chalcopyrite BeSiAs$_2$ by r²SCAN (remark: signs depend on the cell's orientation) -> piezoelectric stress coefficient (e14) -0.18 C/m², piezoelectric stress coefficient (e36) -0.17 C/m²
ZnInAlSe$_4$ (I$\bar{4}$) by r2SCAN+rVV10 and r2SCAN (remark: signs depend on the cell's orientation) -> piezoelectric stress coefficient (e14) -0.17 C/m², piezoelectric stress coefficient (e15) 0.07 C/m², piezoelectric stress coefficient (e31) 0.05 C/m², piezoelectric stress coefficient (e36) -0.23 C/m²
Ag$_4$CdGe$_2$S$_7$ (Cc) by r²SCAN (remark: signs depend on the cell's orientation) -> piezoelectric stress coefficient (e11) -0.04 C/m², piezoelectric stress coefficient (e12) -0.26 C/m², piezoelectric stress coefficient (e13) 0.20 C/m², piezoelectric stress coefficient (e15) 0.19 C/m², piezoelectric stress coefficient (e24) -0.14 C/m², piezoelectric stress coefficient (e26) -0.15 C/m²
K2ZnBr4 (P21) by r2SCAN+rVV10 and r2SCAN (remark: signs depend on the cell's orientation) -> piezoelectric stress coefficient (e34) 0.02 C/m², piezoelectric stress coefficient (e36) 0.00 C/m²
HfVSi$_2$O$_7$ (C2) by r2SCAN+U and HSE06 (remark: signs depend on the cell's orientation) -> piezoelectric stress coefficient (e14) -0.25 C/m², piezoelectric stress coefficient (e16) -0.04 C/m², piezoelectric stress coefficient (e21) 0.27 C/m², piezoelectric stress coefficient (e22) 0.11 C/m², piezoelectric stress coefficient (e23) 0.19 C/m², piezoelectric stress coefficient (e25) -0.15 C/m²
GaPOSe$_3$ (P1) by r²SCAN (remark: signs depend on the cell's orientation) -> piezoelectric stress coefficient (e11) 0.11 C/m², piezoelectric stress coefficient (e12) 0.12 C/m², piezoelectric stress coefficient (e13) 0.04 C/m², piezoelectric stress coefficient (e14) 0.02 C/m², piezoelectric stress coefficient (e15) -0.05 C/m², piezoelectric stress coefficient (e16) -0.04 C/m²
NiAlW$_2$O$_8$ (P1) by r2SCAN+U and HSE06 (remark: signs depend on the cell's orientation) -> piezoelectric stress coefficient (e31) 0.21 C/m², piezoelectric stress coefficient (e32) 0.32 C/m², piezoelectric stress coefficient (e33) 0.17 C/m², piezoelectric stress coefficient (e34) -0.74 C/m², piezoelectric stress coefficient (e35) 0.07 C/m², piezoelectric stress coefficient (e36) -0.05 C/m²
SeF (P1) by r2SCAN+rVV10 and r2SCAN (remark: signs depend on the cell's orientation) -> piezoelectric stress coefficient (e11) -0.13 C/m², piezoelectric stress coefficient (e12) 0.01 C/m², piezoelectric stress coefficient (e13) 0.07 C/m², piezoelectric stress coefficient (e14) 0.02 C/m², piezoelectric stress coefficient (e15) -0.16 C/m², piezoelectric stress coefficient (e16) -0.02 C/m²